Computed values

- solid hydrogen peroxide (HO), at 4 GPa: HSE06+D3 lowest Γ-point phonon frequency excluding acoustic modes (imaginary reported as negative) 112.8 cm^-1
- monoclinic Mg2AgZn2Hg intermetallic (C2/m), +1.5% biaxial strain in the (001) plane: HSE06 (remark: doubtful) total energy per atom referenced to zero strain 3.673 meV per atom
- tetragonal RuPtAl2 intermetallic (P4/mmm): HSEsol atomic volume 13 Å3/atom
- trigonal LiIrS2 (lithium iridium sulfide) (P-3m1): GW (G₀W₀@HSE06) theoretical bandgap energy 2.3 eV